Simulation summary

CuInP2S6-type monolayer of CuBiP2Se6 in its polar form, the polar form is taken with its dipole pointing up, in an applied vertical field D/ε0, positive upward, atoms held fixed, steps are vacuum above minus below, without the applied field's own drop; PBEsol (remark: not checked against measurements); electrostatic potential step at 2 V/nm: 1453.5 mV